crystal & system & method & remark & ¹⁷O quadrupole coupling C_Q (eQV_zz/h) [MHz] \\
\hline
InGaZnO$_{4}$ quenched into the amorphous state at 270 K ps⁻¹ & O atom (bonded to 2 In and 1 Ga; 3.45 Å from the defect) at interstitial H (charge -1; as a hydroxyl; nearest metals Ga at 2.4 Å, In at 2.5 Å, Zn at 2.5 Å, In at 2.8 Å and In at 2.8 Å) & LAK on r2SCAN geometries & such values missed their lab check; a learned potential made the glass; metals trap two of the electrons, and in HSE06 such forms are almost never as stable as charge +1; includes a lasting rearrangement of the glass; the sign means little, as η is near 1 & 2.91 \\